r²SCAN+D3(BJ) gives a neutral Se vacancy (site 1 of 3) in PtNb2Se6 in C2/m (27-atom cell) an average nearest-neighbor outward relaxation at the defect site of 0.030 angstrom and a max. displacement of host atoms of 0.138 angstrom.

r2SCAN gives F_O (next to 2 Fe and 2 Ti) in triclinic iron dititanate in P-1 (1-in-20 replacement) a ΔE_sub of -0.10 eV.

PBEsol gives neutral H_i in tetragonal Ta8Pt in I4/mmm (supercell size: 27 atoms, chemical potential limit: Ta-rich) a defect formation enthalpy ΔH_f of -0.36 eV.

vdW-DF3-opt1 gives hexagonal ZrTa2NbN4 in P-6m2 a density of states within about 0.2 eV of the Fermi energy of 0.212 states/eV per atom.